Si(100)-(2×1), with one H on each dimer atom, band of the Hf-N stretch of N bonded to two C and Hf (mixed with the rock of CH3 bonded to C; skeletal bend at N bonded to two C and Hf; one mode per cell) at the reacting site after the step Si-H* + Hf(NEt2)4 → Si-Hf(NEt2)3* + HNEt2, 1.2 nm² cell; r²SCAN+rVV10 (remark: the product may have lower forms); harmonic wavenumber: 458 cm-1; harmonic wavenumber with D in place of H: 408 cm-1
α-cristobalite SiO2(101) with 4.9 single silanols per nm², gain peak (mostly the B-O stretch of O bonded to B and Si) in the infrared difference spectrum (after less before, reacting groups only, field normal to the surface, 20 cm-1 line width) of the step O-SiMe3* + BCl3 → O-BCl2* + SiMe3Cl (earlier: SiMe3(NMe2) binds at O-H and loses NMe2 as HNMe2), 1.6 nm² cell; r²SCAN+rVV10 (remark: such values missed their lab check in r2SCAN+rVV10; the product may have lower forms); harmonic wavenumber: 1424 cm-1
β-Si3N4(0001) with 6.0 NH2/nm² and 6.0 NH/nm², loss peak (mostly the N-C stretch of CH2 bonded to C and N) in the infrared difference spectrum (after less before, reacting groups only, field normal to the surface, 20 cm-1 line width) of the step N-Hf(NH2)(NEtMe)2* + NH3 → N-Hf(NH2)2(NEtMe)* + HNEtMe (earlier: Hf(NEtMe)4 binds at N-H and loses NEtMe as HNEtMe, then NH3 replaces the grafted group's NEtMe with NH2, releasing HNEtMe), supercell cross-section 1.5 nm²; r²SCAN+rVV10 (remark: such values missed their lab check in r2SCAN+rVV10; the product may have lower forms); harmonic wavenumber: 1167 cm-1
InP, (Mg_In–H_i) defect complex, charge 0, C3v symmetry, local vibrational mode: the highest of 8, mainly a stretch of P-H; r2SCAN meta-GGA (remark: the cell may be too small); harmonic wavenumber: 2471 cm-1; harmonic wavenumber (64-site cell, one k-point): 2482 cm-1; harmonic wavenumber (D in place of the defect's H): 1771 cm-1